First-principles data

AgCu4O8Zn [I-4m2, No. 119] by r²SCAN -> density 6.24 g/cm³, energy above competing phases 74 meV/atom, cohesive energy 3.70 eV/atom, states at Fermi level 0.10 per eV per atom
strontium plumbate [R-3, No. 148] by r²SCAN -> density 7.15 g/cm³, energy above competing phases 27 meV/atom, cohesive energy 4.53 eV/atom [expt.: SrPbO3 (orthorhombic distorted perovskite, Pnma): density = 7.79 g/cm³]
aluminium tantalate [I4_1md, No. 109] by LDA -> density 7.48 g/cm³, energy above competing phases 46 meV/atom [expt.: AlTaO4 (alumotantite, Pbcn): density = 7.47 g/cm³]
Mo3N4 [P6_3/mmc, No. 194], nonmagnetic calculation by r²SCAN+rVV10 -> density 8.36 g/cm³, cohesive energy 5.78 eV/atom, states at Fermi level 0.366 per eV per atom
InPdRuZn [F-43m, No. 216] by r²SCAN+rVV10 -> density 10.69 g/cm³, cohesive energy 4.14 eV/atom, states at Fermi level 0.382 per eV per atom
Ba3Ca3Ga2Ir [P-62m, No. 189] by r²SCAN -> density 4.68 g/cm³, energy above competing phases 106 meV/atom, cohesive energy 3.08 eV/atom, states at Fermi level 0.75 per eV per atom
Ga9Al7O24 [Pm] by r²SCAN -> density 5.02 g/cm³, energy above competing phases 3 meV/atom, cohesive energy 5.59 eV/atom
perovskite neodymium scandate by r²SCAN -> density 6.07 g/cm³, energy above competing phases -47 meV/atom [expt.: density = 6.122 g/cm³ (perovskite, from unit-cell volume)]